| Formula | Symmetry | Functional | Bulk modulus B [GPa] |
|---|---|---|---|
| AcTaO$_{4}$ | Cmc2$_{1}$ | DFT (PBEsol) | 143 |
| La$_{4}$Ga$_{6}$O$_{15}$ | Ima2 | r2SCAN meta-GGA | 130 |
| Nd$_{2}$SeS$_{2}$ | Pnma | r2SCAN+rVV10 | 80 |
| Zr$_{7}$RhInSn | P4/mmm | DFT (PBEsol) | 115 |